- Sr<sub>2</sub>CaPd<sub>4</sub>Sb<sub>3</sub> (P-4m2, tetragonal): optB88-vdW electronic density of states near the Fermi level (within about 0.4 eV) 0.463 states/eV per atom
- Nb3W2Mo4 (P-3m1), Ag substituting for Mo (next to 4 Nb and 4 W), 1 in 16: DFT-PBEsol electronic density of states near the Fermi level (within about 0.4 eV) 0.584 states/eV per atom
- Ru<sub>6</sub>IrAg (P4/mmm, tetragonal), neutral ruthenium antisite on the silver site, 32-atom cell: HSEsol electronic density of states near the Fermi level (within about 0.4 eV) 0.840 states/eV per atom
- CrPd<sub>14</sub>Ga (P4/mmm, tetragonal), neutral palladium vacancy (site 2 of 5), 32-atom cell: v2-sregTM electronic density of states near the Fermi level (within about 0.4 eV) 1.255 states/eV per atom, spin polarization near the Fermi level 15.00 %, max. atomic spin moment m<sub>s</sub> 3.139 μB
- SnGeSe<sub>3</sub> (P-31m, trigonal), substitutional antimony on the tin site, 1 in 6: r²SCAN+rVV10 (remark: doubtful: the cells may differ in a second way, such as a distortion that only some of them made, so their differences needn't come from the stated change) electronic density of states near the Fermi level (within about 0.4 eV) 0.288 states/eV per atom
- Pt2Pd3Cu (P4/mmm): DFT-HSE06 electronic density of states near the Fermi level (within about 0.4 eV) 0.884 states/eV per atom
- Nb<sub>3</sub>B<sub>2</sub> (P4/mbm, tetragonal): DFT-PBEsol electronic density of states near the Fermi level (within about 0.4 eV) 0.308 states/eV per atom
- Hf<sub>3</sub>RhCoCuAl<sub>3</sub> (P-6, hexagonal): r²SCAN+SOC electronic density of states near the Fermi level (within about 0.4 eV) 0.377 states/eV per atom